{"formula": "CuCd2InS4", "sg": "I-42m", "xc": "r2SCAN meta-GGA", "λ (r2SCAN, 0.05 holes/atom)": 0.121, "logarithmic average phonon frequency ω_log at 0.05 holes per atom in r2SCAN [meV]": 10.3, "anisotropic T_c at a doping of 0.05 holes per atom (r2SCAN) [K]": 0.0, "r2SCAN-calculated critical temperature for superconductivity at a hole doping level of 0.05 per atom [K]": 0.0}